DFT results

Within RPBE//r²SCAN+rVV10, the etch step (*Si)2(*SiI)SiI + MeOH(g) → (*Si)2(*SiI)Si(OCH3) + HI(g) (MeOH replacing I) on iodine-passivated Si(100)-2×1 surface with one iodine atom on each dimer atom (1.18 nm² cell) (remark: not checked against measurements; includes the strain of a crowded layer) is found to have a pre-reaction adsorption energy (negative = favorable) of 0.04 eV, an overall reaction energy (isolated reactants to isolated products) of 0.02 eV and a ΔE_rxn (separated reactants → separated products, best site found) of -0.07 eV.

The ligand transfer F* + SiHCl(CH3)2 → H* + SiFCl(CH3)2, which hands H to a top Si atom (originally bonded to 3 O and 1 F) on α-cristobalite SiO2(101) with 4.9 F per nm² (1.63 nm² cell) was studied in r²SCAN+rVV10 (remark: not checked against measurements), where its pre-reaction adsorption energy, negative for a bound state equals -0.38 eV, its overall reaction energy, separated reactants to separated products equals -0.01 eV, its E(adsorbed products) − E(separated reactants) equals -0.44 eV and its E_des of the gaseous product equals 0.43 eV.

The reaction Ge-H* + WF6 → Ge-F* + WHF5 (ligand's swap with surface hydrogen) on H-passivated Ge(100)-(2×1), each dimer atom bonded to one H (1.28 nm² cell) was studied in HSE06-D3(BJ)//r²SCAN+rVV10 (remark: not checked against measurements), where its adsorption energy prior to reaction, negative for binding equals -0.41 eV, its reaction energy ΔE, separated reactants → separated products equals 1.15 eV, its reaction energy excluding product desorption (separated reactants to adsorbed products) equals 0.31 eV and its product desorption energy equals 0.85 eV.

Within RPBE//r²SCAN+rVV10, the etch step (*N)2SiF2 + H(g) → (*N)SiF2• + *NH (H• breaking the Si-N back bond, from the N side; once the site has reacted with 1 HF; the site also has a dative bond to *NH2) on β-Si3N4(0001) passivated by 6.0 NH2 and 6.0 NH per nm² (1.50 nm² cell) (remark: not checked against measurements) is found to have a pre-reaction adsorption energy, negative for a bound state of 0.10 eV.